Calculated properties

r2SCAN ΔSCF on r2SCAN+rVV10 geometries run on clean CoSi2(111) surface with Si–Co–Si trilayer termination, surface Co atom (bonded to H and 7 Si; 0.6 Å below the adsorbate-free surface's top heavy atom) beside reacted AlH3(NMe3) (split into C3H11AlN (on Co and Si) and H (on Co)), adsorbate coverage of 0.91 per nm² (remark: its lab check passed, but had no case like this; its calibration, in a metal, may not carry over; other products may be lower) finished: Co 2p3/2 core-level binding energy relative to EF (calibrated against one experimental peak) = 778.48 eV
RPBE ΔSCF on r2SCAN+rVV10 geometries run on bare Co(0001) surface, surface Co atom (bonded to H and 9 Co, and to Si of the adsorbate; 0.1 Å above the adsorbate-free surface's top heavy atom) beside reacted SiHCl3 (split into Cl2Si (on Co), H (on Co) and Cl (on Co)), adsorbate coverage of 1.19 per nm² (remark: its lab check passed, but had no case like this; its calibration, in a metal, may not carry over; other products may be lower; about the mean of a spin-split line) finished: Co 2p3/2 core-level binding energy relative to EF (calibrated against one experimental peak) = 778.24 eV